[r2SCAN+rVV10] AlZnCd2MgLiS6 (P1, triclinic): total magnetic moment per atom = 0.0 μB per atom
[r2SCAN meta-GGA] Li2HfN2 (P-3m1): shear modulus G = 129 GPa, elastic modulus (E) = 299 GPa
[r2SCAN, against HSE06's band edges] InBiSr2O6 (P21/c, monoclinic), Na(Sr) defect: donor ionization energy ΔE_D from the conduction band edge = 1.48 eV, acceptor level above the VBM = 0.72 eV, distance of the deepest charge transition level from the closer band edge = 0.72 eV
[r2SCAN meta-GGA] Ta55Sb8Se10 (I4/mmm, tetragonal): calculated energy band gap = 0.0 eV
[an optimally tuned hybrid (PBE-based, with a spin-orbit correction)] ordered Ga0.5Al0.5N (Pmc21, orthorhombic): calculated E_g^dir − E_g (optimally tuned hybrid) = 0.00 eV
[r2SCAN meta-GGA] Ho5Tm3Ir2In2 (F-43m): calculated density = 10.54 g/cm^3, decomposition energy (negative if stable) = 16 meV/atom, N(E_F) = 0.54 per eV per atom
[r2SCAN meta-GGA] Sn3NiY(110) surface (I4/mmm, tetragonal), no spin: surface energy = 0.9 J m-2
[r2SCAN meta-GGA] VTi3O6 (R3, rhombohedral): ΔE_f = -3.1 eV/atom
[GGA-PBEsol] ScNbN2 (R-3m): incompressibility = 275 GPa
[r2SCAN meta-GGA] SrLu2O4 (Cmcm): calculated energy band gap = 3.5 eV
[r2SCAN meta-GGA] PtCdMgO4 (P4122, tetragonal): calculated density = 7.74 g/cm^3, decomposition energy (negative if stable) = -13 meV/atom, cohesive energy of the solid = 4.36 eV/atom
[r2SCAN meta-GGA] ZrHf2CaN4 (P21/m, monoclinic): ΔE_f = -1.9 eV/atom